An O atom (bonded to 3 Ga and 1 Zn; 3.61 Å from the defect) at an O vacancy holding one H (charge +1; as H on metal; the missing O was bonded to 2 In and 1 Ga; nearest metals Ga at 1.8 Å, In at 2.3 Å, In at 2.4 Å, Ga at 3.3 Å and Zn at 3.4 Å) in a-InGaZnO₄ at a low density of 4.75 g/cm³ was studied in r2SCAN meta-GGA (remark: such values missed their lab check; a learned potential made the glass), where its ¹⁷O C_Q equals -1.82 MHz and its EFG asymmetry parameter η equals 0.77.